Simulation summary

With HSE, we obtain for a V_N–Cl pair near the Si3N4/Al0.25Ga0.75N heterointerface on the polar faces (1.2 Å on the a-Si3N4 side of interface 1, Al0.25Ga0.75N(0001) metal face) (remark: one site in one model; not checked against measurements) an energy required to remove the Cl atom to a free neutral atom at fixed defect charge +2 of 3.98 eV, an energy required to remove the Cl atom to a free neutral atom at fixed defect charge +1 of 1.22 eV, a binding energy relative to an isolated Cl atom (positive if bound) with the Fermi level at the valence band maximum of Al0.25Ga0.75N of 2.63 eV and an E_bind(Cl) (isolated-atom reference, exothermic positive, EF at midgap of Al0.25Ga0.75N) of 2.83 eV.

Calculations on a Si dangling bond (backed by three Si, a centre of the Pb family) with added Cl near the interface of SiO2 on Si0.75Ge0.25(110) strained to Si (1.0 Å into the Si0.75Ge0.25 from interface 1) with HSE (remark: one site in one model; the site was built around H, so may be tight; a lower structure may be missing; not checked against measurements) yield an energy required to remove the Cl atom to a free neutral atom at fixed defect charge 0 of 3.72 eV, a binding energy relative to an isolated Cl atom (positive if bound) with the Fermi level at the valence band maximum of Si0.75Ge0.25 of 3.72 eV, an E_bind(Cl) (isolated-atom reference, exothermic positive, EF at midgap of Si0.75Ge0.25) of 3.72 eV and a binding energy with respect to free atomic chlorine for a Fermi level at the Si0.75Ge0.25 conduction-band edge (positive means favourable) of 3.47 eV.

With HSE, we obtain for an As dangling bond (backed by one As, one Ga and one In) with added Cl near the interface of Al2O3 on As-terminated In0.5Ga0.5As(001) (1.3 Å into In0.5Ga0.5As from its As-terminated (001) underside, which forms interface 2 with Al2O3) (remark: one site in one model; the site was built around H, so may be tight; a lower structure may be missing; the passivant also bonds to other atoms; a nearby site is lower; a lower state of another sort isn't counted; not checked against measurements) an energy required to remove the Cl atom to a free neutral atom at fixed defect charge 0 of 2.57 eV.